When an isolated neutral Ta–Hg atom pair (lowest electronic state found, relative to the separate atoms) is calculated with scalar-relativistic MP2 (remark: not checked against measurements; lacks spin-orbit coupling, which matters here), the energy relative to the separated atoms at R = 1.2 Å is 128.3 eV, the energy relative to the separated atoms at R = 1.3 Å is 83.37 eV, the energy relative to the separated atoms at R = 1.4 Å is 54.78 eV, the energy relative to the separated atoms at R = 1.5 Å is 36.29 eV, the energy relative to the separated atoms at R = 1.6 Å is 24.14 eV and the energy relative to the separated atoms at R = 1.8 Å is 10.61 eV.